First-principles data

amorphous SiO₂ surface with an F coverage of 4.1 nm⁻², ligand transfer F* + HCOOH → HCOO* + HF, which hands HCOO to a top Si atom (originally bonded to 3 O and 1 F), 1.45 nm² cell
functional: r2SCAN+rVV10
remark: one patch of a glass that a learned potential made; the surface is metastable, as it has a lower form
O-Si separation at the saddle point (bond formed in the reaction): 1.74 Å
H-F separation at the saddle point (bond formed in the reaction): 1.18 Å
hydrogen-oxygen distance in the transition-state geometry, for the bond that breaks: 1.16 Å
fluorine-silicon distance in the transition-state geometry, for the bond that breaks: 1.99 Å
ν_imag of the transition state (lower bound): 233 cm^-1